Calculated properties

GGA-PBEsol predicts that CsScCl4 (P42/nmc) has a theoretical smallest direct gap of 4.543 eV.
PET-OMat-S (machine-learned potential) gives ScSb (Fm-3m) (on the lattice of ScBi) a Voigt–Reuss–Hill shear modulus of 28.00 GPa, a Hill Young's modulus EH of 70.69 GPa, a single-crystal elastic constant C11 of 104.8 GPa, a single-crystal elastic constant C12 of 21.94 GPa and a single-crystal elastic constant C44 of 21.43 GPa.